Calculations on a surface Si atom (bonded to 3 O and N; 1.5 Å below the surface's top heavy atom; one of 4 alike) of NH2-terminated α-cristobalite SiO2(101) (4.9 NH2/nm²) with HSE06 ΔSCF on r2SCAN+rVV10 geometries (remark: its lab check passed, but had no case like this; one of several forms of this termination; the surface is metastable, as it has a lower form) yield a Si 2p3/2 BE (vs. E_vac, one-point calibration to experiment) of 106.85 eV and a Si 2p3/2 relative binding energy (substrate line set to zero) of -0.19 eV.
With PBEsol ΔSCF on r2SCAN+rVV10 geometries, we obtain for a surface Si atom (bonded to F and 3 Si, and to N of the adsorbate; 1.3 Å below the adsorbate-free surface's top heavy atom) beside intact adsorbed HNMe2 on F-terminated Si(100)-(2×1) (one F per dimer atom) (adsorbate coverage of 0.85 per nm²) a Si 2p3/2 BE (vs. E_vac of the adsorbate-free surface, one-point calibration to experiment) of 106.84 eV and a Si 2p3/2 relative binding energy (substrate line set to zero) of 1.21 eV.
Calculations on a surface Si atom (bonded to 4 Ni and Si, and to C of the adsorbate; 0.1 Å below the adsorbate-free surface's top heavy atom) beside intact adsorbed W(CO)6 on bare NiSi (010) substrate (Pnma axes, b < a, c) (adsorbate coverage of 0.89 per nm²) with PBEsol ΔSCF on r2SCAN+rVV10 geometries (remark: its lab check passed, but had no case like this; the thin slab distorts; the surface is metastable, as it has a lower form; a bond of the surface opens) yield a Si 2p3/2 core-level binding energy (CLBE, Fermi-level reference, aligned to one measured peak) of 99.56 eV and a Si 2p3/2 relative binding energy (substrate line set to zero) of -0.20 eV.
Calculations on a surface Si atom (bonded to 3 Co and 2 Si, and to O of the adsorbate; level with the adsorbate-free surface's top heavy atom; one of 2 alike) beside intact adsorbed SO2 on bare CoSi2(111) slab whose topmost trilayer is Si–Co–Si (adsorbate coverage of 0.91 per nm²) with RPBE ΔSCF on r2SCAN+rVV10 geometries (remark: its lab check passed, but had no case like this) yield a Si 2p3/2 core-level binding energy (CLBE, Fermi-level reference, aligned to one measured peak) of 99.79 eV and a Si 2p3/2 relative binding energy (substrate line set to zero) of 0.29 eV.